r2SCAN+rVV10 with PBEsol's Born charges and ε∞ gives rutile TiO2 with 1 Ti replaced by Y and 1 by P in a supercell of 16 formula units (most stable configuration found, fully relaxed cell, P1 symmetry, parent rutile axes a ≤ b, monodomain response at 0 K and fixed strain) (remark: this method missed its lab check; the rutile cell can't hold a distortion that may lower it; the cell is polar, so this may be a frozen ferroelectric's response; undoped rutile TiO2 comes out much too soft) an average static permittivity ⟨εs⟩ of 154, a total (electronic + ionic) dielectric constant along a of 124, a zero-frequency dielectric constant for E ∥ b of 130 and a static relative permittivity along the c axis of 209.